First-principles data

With PET-OMat-S (machine-learned potential), we obtain for a 2D sheet of ZrSnTe4 (+1.6% biaxial strain in its plane) a total energy per atom referenced to zero strain of 3.368 meV/atom and a mean normal membrane stress (tension positive) of 0.669 N/m.
Calculations on CdHgS2 (P3m1) with Stillinger-Weber (force field) yield an elastic stiffness constant C44 of 29.37 GPa, a ν (Hill average) of 0.286, an isotropic aggregate VP of 4.149 km s⁻¹, an aggregate shear-wave velocity VS of 2.273 km s⁻¹ and a ΘD (elastic) of 258.1 K.
Calculations on Ge7Si (Pmn21) with r2SCAN+SOC yield a computed energy gap of 0.17 eV.
With PBE, we obtain for MgCd2Zn3O6 (C222) a me* of 0.12 m₀.